Q: What does DFT (LDA) give for K$_2$AgAlCl$_6$ (Fm$\bar{3}$m) ((001) plane strained biaxially by +1.6%) (remark: doubtful)?
A: The direction-averaged hole mass m$_h$ (harmonic mean) is 1.010 mₑ.